Calculated properties

At the r2SCAN molecular dynamics level, the recoil ejection of Mo from the surface of clean Mo(100) + 10.1 N/nm² (Mo given 7.634 eV along the outward surface normal, 9 Mo-Mo and 4 Mo-N bonds to the rest of the surface, Δz = 0.25 Å below the highest atom, 0.79 nm² cell, 0 K, single run) shows a net upward shift of the molybdenum atom 14.73 fs into the trajectory of 0.56 angstrom, a net upward shift of the molybdenum atom 27.81 fs into the trajectory of 1.00 angstrom, a net upward shift of the molybdenum atom 47.46 fs into the trajectory of 1.56 angstrom, a net upward shift of the molybdenum atom 69.92 fs into the trajectory of 2.05 angstrom, a net upward shift of the molybdenum atom 97.99 fs into the trajectory of 2.53 angstrom and a net upward shift of the molybdenum atom 131.67 fs into the trajectory of 3.00 angstrom.

According to harmonic transition-state theory on RPBE//rev-vdW-DF2, the reaction HCHO* → HCO* + H* on Ru(0001) precovered with 1.3 PhEt per nm² (1.59 nm² cell, PhEt: ethylbenzene) (remark: an adsorbed state may be short-lived) has a log10 of the reverse rate constant in s⁻¹ at 300 °C, per site at unit coverages of 7.6.

According to DFT (r2SCAN), H(i)–Cl(S) in tungstenite (tungsten(IV) sulfide) [P6_3/mmc, No. 194] (2H polytype, at the measured lattice, charge 0, Cs symmetry, atom: the defect's H, with 1 W and 1 Cl as neighbours) has an ωE (stiffest axis, all other atoms clamped) of 2332 cm⁻¹, a second-highest vibrational wavenumber from the single-atom partial Hessian (all other atoms frozen) of 772 cm⁻¹ and a single-atom vibrational frequency in the softest direction with all other atoms frozen of 625 cm⁻¹.

According to DFT (r2SCAN), Si on Hf's site next to W on Hf's site in monoclinic HfO2 [P21/c] (charge +1, C1 symmetry, local vibrational mode: the 2nd highest of 2, mainly a stretch of O-Si) (remark: its lab check passed, but had no case like this) has an ω_harm of 871 cm⁻¹, a harmonic wavenumber for ²⁸Si → ³⁰Si isotopic substitution at the Si atom of the defect of 864 cm⁻¹ and a harmonic wavenumber after ¹⁶O → ¹⁸O isotopic substitution of one oxygen atom 1.66 Å from the defect's silicon of 844 cm⁻¹.

At the r2SCAN+rVV10 level, the reaction Ge-O + HBr → Ge-Br + H-O of one molecule with one Ge-O bond in GeO2 (amorphous) (Ge–O site (1.74 Å, chosen for a low product energy), transition state: attacked Ge bonded to 4 O, leaving O to 2 Ge, angle 136° relative to the bond) (remark: a learned potential made the glass; the attacked bond doesn't fully break) shows an imaginary frequency ν‡ with the rest of the glass network frozen of 348 cm⁻¹, a r(Ge_attacked–O_leaving) of 1.83 angstrom, a distance of the molecule's bromine atom from the attacked germanium atom of 2.97 angstrom, a separation between the incoming molecule's Br and the transferred H of 1.74 angstrom and a d(O_leaving–H_transferred) of 1.19 angstrom.

According to DD-PBE0 on HSE06 geometries, Hf(Zr)–Cl(O) in monoclinic zirconium(IV) oxide (charge 0, spin 1/2, on the O site with 3 Zr at a mean 2.09 Å, about C1 symmetry, nucleus: Zr with 6 O at 2.10 to 2.27 Å and 1 Cl at 2.44 Å, with the most spin) has a local spin population from Voronoi analysis of 0.378 electrons.

At the HSE06 on r2SCAN geometries level, an In atom (bonded to 6 O at 2.05 to 2.36 Å) in amorphous In-Ga oxide (In:Ga = 1:2) (defect-free, quenched sample 8) (remark: such values missed their lab check, which had only other elements; a learned potential made the glass) shows a ¹¹⁵In quadrupolar coupling constant C_Q of -368 MHz.

At the HSE06 on r2SCAN geometries level, an O atom (bonded to 3 Ga; 2.84 Å from the defect) at an O vacancy with two H 4.2 and 7.2 Å away (charge +2; as one H on metal and a hydroxyl; the missing O was bonded to 3 Ga; the metals nearest to the vacant site are Ga at 1.9 Å, Ga at 2.2 Å, Ga at 2.3 Å, Ga at 3.0 Å and Ga at 3.0 Å) in amorphous In-Ga oxide (In:Ga = 1:5) (remark: such values missed their lab check; a learned potential made the glass) shows a C_Q(¹⁷O) of 5.78 MHz.

At the LAK on r2SCAN geometries level, an O atom (bonded to 4 Zn; 3.30 Å from the defect) at an O vacancy (charge 0; the missing O was bonded to 1 Ga and 2 Zn; nearest metals Zn at 1.6 Å, Zn at 1.6 Å, Ga at 2.4 Å, Zn at 2.7 Å and Zn at 2.8 Å) in a-Ga-Zn-O (cation ratio Ga:Zn = 1:5) (remark: such values missed their lab check; a learned potential made the glass) shows a C_Q(¹⁷O) of 2.22 MHz.

According to r2SCAN+rVV10, the etch step (*C)2(*CH)CH + HF(g) → (*C)2(*CH)CF + H2(g) (HF replacing H) on dimer-reconstructed diamond(100)-(2×1) capped with one H per dimer atom (1.01 nm² surface cell) has a final-state length of the newly formed C–F bond of 1.40 angstrom.

According to r2SCAN on HSE06 geometries, vanadium in an interstitial position neighboring substitutional Au in elemental silicon (charge +2, spin 1, about C2v symmetry, nucleus: Si with 4 Si at 2.35 to 2.41 Å and 1 V at 2.75 Å, 2.75 Å from the atom with the most spin) (remark: the isotropic part lacks core polarization) has an isotropic ²⁹Si hyperfine parameter A_iso of -2.52 MHz and an A_dip(²⁹Si) (A∥ = A_iso + 2A_dip) of -5.25 MHz.

According to hybrid DFT (HSE06), interstitial O near the interface of amorphous Al2O3 on amorphous In3GaZn2O8 (2.2 Å into the amorphous Al2O3 from interface 1, bonded to 1 Al + 1 In + 1 O at charge +2, bonded to 2 Al + 1 In at charge -2) (remark: one site in one model; not converged with the cell's size; this method missed its lab check) has a 0/-1 CTL referenced to the VBM of amorphous In3GaZn2O8 of 2.00 eV, a depth of the (0/-1) defect level below the conduction band edge of amorphous In3GaZn2O8 of 0.26 eV, a 0/-1 CTL referenced to the VBM of amorphous Al2O3 of 1.94 eV and a depth of the (0/-1) defect level below the conduction band edge of amorphous Al2O3 of 3.50 eV.

At the DFT (r2SCAN) level, an In atom (bonded to 6 O; 3.51 Å from the defect) at interstitial H (charge +1; as a hydroxyl; nearest metals Ga at 2.4 Å, Zn at 2.6 Å, Ga at 2.7 Å, Ga at 3.3 Å and In at 3.4 Å) in non-crystalline In–Ga–Zn oxide with [In]:[Ga]:[Zn] = 1:2:1 (remark: such values missed their lab check, which had only other elements; a learned potential made the glass) shows a ¹¹⁵In quadrupolar coupling constant C_Q of 207 MHz and a η (EFG) of 0.20.

At the hybrid DFT (HSE06) level, a vacancy of Si in ZrSiO4 [I41/amd] (net spin 1 μB at charge -1 and 0 μB at charge -2, in a metastable form at charge -2) (remark: one charge is never the lowest (negative U); one vibration describes it poorly; such barriers missed their lab check, and real ones can be far lower) shows a height of the crossing point above the initial-state minimum in the configuration coordinate diagram, electron capture at q = -1 of 0.35 eV, an activation barrier for capture of an electron at charge -1, Marcus model of 0.07 eV and an Eb (Marcus), hole capture, q = -2 of 0.42 eV.

According to PBEsol on HSE06 geometries, v(O)–W(Hf) in hafnium zirconate [Pc, No. 7] (polar orthorhombic phase, Hf and Zr in alternate (001) planes, charge -1, spin 1/2, on the O site with 1 Hf and 2 Zr at a mean 2.11 Å, about C1 symmetry, nucleus: Zr with 7 O at 2.03 to 2.32 Å, 3.44 Å from the atom with the most spin) (remark: hardly checked against measurements for such a metal; this charge is never the stable one; the ground state is unsure; the isotropic part lacks core polarization) has a b(⁹¹Zr) (axial hf coupling, A∥ = a + 2b) of 0.43 MHz.

At the transition-state theory on RPBE with PBEsol's prefactor level, a single aluminum adatom at an A-type step, with its square microfacet, on Zr(0001) (remark: the same calculation in r2SCAN+rVV10 missed its lab check on barriers; the program warned about an electronic state; the slab's magnetism may be an artefact) shows a per-path rate constant for interlayer hopping down the step at 25 °C of 2.2e-06 s⁻¹, a per-path rate constant for interlayer hopping down the step at 100 °C of 0.011 s⁻¹, a per-path rate constant for interlayer hopping down the step at 250 °C of 180 s⁻¹ and a per-path rate constant for interlayer hopping down the step at 400 °C of 38000 s⁻¹.

According to DFT (LDA), S-substituted zinc blende ZnO (2.08% of anion sites) (Zn48O47S supercell, cell shape and volume relaxed to zero stress) (remark: not checked against measurements) has a lattice parameter a of 4.506 angstrom.

According to r2SCAN+rVV10, the reaction Si-O + HCl → Si-Cl + H-O of one molecule with one Si-O bond in amorphous SiO2 (low density) (one site picked for a low TS, d(Si–O) = 1.62 Å, CN(attacked Si) = 4 O, CN(leaving O) = 2 Si, θ(Si–O–Si) = 129°, pre-reactive complex) (remark: the glass is a bond-switching model) has a Bader charge on the attacked Si atom of 3.26 e, a Bader effective charge of the departing O atom of -1.63 e, a Bader charge q of the Cl from the incoming molecule of -0.31 e and an atoms-in-molecules (AIM) net charge of the transferred hydrogen of 0.32 e.

According to rev-vdW-DF2, CH3N(CH3)CH2CH2N(CH2)CH2 on Co/Si-terminated CoSi2(110) (remark: this method missed its lab check) has a ΔEf (vs. CH4(g), NH3(g), H2(g)) of 4.94 eV.

At the transition-state theory with Eckart tunneling on CCSD(T)//ωB97X-D3(BJ) level, the vapor-phase conversion of WO2Cl2 and SiF4 into WO2ClF and SiClF3 by exchange of ligands (remark: not checked against measurements; its basis overbinds saddles with such heavy atoms, so the barrier is probably too low) shows a log₁₀[k∞(100 °C)/(cm³ molec⁻¹ s⁻¹)] of -30.5, a log₁₀[k∞(200 °C)/(cm³ molec⁻¹ s⁻¹)] of -27.1, a log₁₀[k∞(300 °C)/(cm³ molec⁻¹ s⁻¹)] of -24.9 and a log₁₀[k∞(400 °C)/(cm³ molec⁻¹ s⁻¹)] of -23.4.

At the hybrid DFT (HSE06) level, C(i)–C(Si) in 4H-carborundum [P6_3mc, No. 186] (most stable configuration of each charge state) (remark: not checked against measurements) shows an Ω_rel for q = +2 with EF at the valence-band maximum of 0.2 Å³, a relaxation volume of the defect with charge +2, electron chemical potential at the CBM of 1.0 Å³, a biaxial strain coefficient of the formation energy ((001) plane, tensile strain positive) in charge state +2, Fermi energy at the valence-band maximum of -75 meV/%, a dE_f/dε for uniaxial stress ∥ [100] (ε > 0 in tension, q = +2, EF = E_VBM, min. over orientations) of -105 meV/% and a max. dE_f/dε over orientations (uniaxial stress ∥ [100], tensile ε > 0, q = +2, EF = E_VBM) of 122 meV/%.

According to rev-vdW-DF2, Hf(NH2)CpCl adsorbed on Hf/N-terminated HfN(100) (remark: this method missed its lab check) has a formation energy relative to Hf(s), CH4(g), HCl(g), NH3(g) and H2(g) of 0.23 eV.

According to DFT (r2SCAN), Ge (Fd-3m) with Mg on 0.781% of the Ge sites (3.4×10²⁰ cm⁻³) (periodic array of neutral dopants, at the undoped r2SCAN lattice, no spin-orbit coupling, conduction band edge taken at L) (remark: the same calculation in HSE06 missed its lab check) has an upward shift of the absorption onset energy (pristine host, same hole density, uniform neutralising background) of 0.634 eV, a m*_opt (undoped host + jellium, same hole concentration) of 0.288 mₑ and an unscreened Drude plasma frequency of the pure host with equivalent jellium-compensated hole doping of 1.81 eV.

At the HSE06 on r2SCAN geometries level, a Ga atom (bonded to 4 O; 2.40 Å from the defect) at interstitial H (charge +1; as a hydroxyl; nearest metals Ga at 2.3 Å, Ga at 2.4 Å, Zn at 2.5 Å, Zn at 2.9 Å and Ga at 3.1 Å) in non-crystalline In–Ga–Zn oxide with [In]:[Ga]:[Zn] = 1:3:2 (remark: such values missed their lab check; a learned potential made the glass; includes a lasting rearrangement of the glass) shows a ⁷¹Ga NMR quadrupolar coupling parameter C_Q of -12.9 MHz.